Calculated properties

dissociative ionization of gaseous C$_{3}$F$_{6}$ by electron impact to give C$_{2}$F$_{3}$ + CF$_{3}$⁺ + 2 e⁻, parent molecule: hexafluoropropene
functional: CCSD(T)//ωB97X-D3(BJ)
thermodynamic threshold (T = 0 K): 13.76 eV

gas-phase dissociative ionization e⁻ + Hf(OEt) → Hf + OEt⁺ (rearranged) + 2 e⁻
functional: ωB97M-V//ωB97X-D3(BJ)
remark: not checked against measurements; an atom's spin-orbit lowering may be too small
thermodynamic threshold (T = 0 K): 11.41 eV

the gas-phase ion-pair formation e⁻ + AsH(tBu) → AsH⁻ + tBu⁺ + e⁻
functional: ωB97M-V//ωB97X-D3(BJ)
remark: not checked against measurements
thermodynamic threshold (T = 0 K): 7.79 eV

gas-phase dissociative ionization e⁻ + SiCpCl → SiCl + Cp⁺ + 2 e⁻
functional: PBE0-D3(BJ)//ωB97X-D3(BJ)
remark: not checked against measurements
thermodynamic threshold (T = 0 K): 11.44 eV